{"compound": "loss of a C atom from CCCC* to the Al/Co-terminated CoAl(110) surface, leaving CCC* + C*", "method": "harmonic transition-state theory on optB88-vdW//rev-vdW-DF2", "remark": "the same calculation in rev-vdW-DF2 missed its lab check on barriers; the program warned about an electronic state", "log10 of the reverse rate constant in s⁻¹ at 300 °C, per site at unit coverages": -1.1}